DD-PBE0 on HSE06 geometries run on alpha-quartz SiO2 (P3221), Al-on-Si substitution next to a N-on-O substitution, charge 0, spin 1, about C1 symmetry, nucleus: O with 1 Si at 1.58 Å and 1 Al at 1.70 Å, 2.78 Å from the atom with the most spin finished: a_iso(¹⁷O) = -3.29 MHz, anisotropic ¹⁷O hyperfine coupling constant b (A∥ = a + 2b) = -1.46 MHz, eQV_zz/h at the ¹⁷O nucleus = -3.56 MHz, ∫(ρ↑ − ρ↓) dV over the atom's Voronoi cell = 0.014 electrons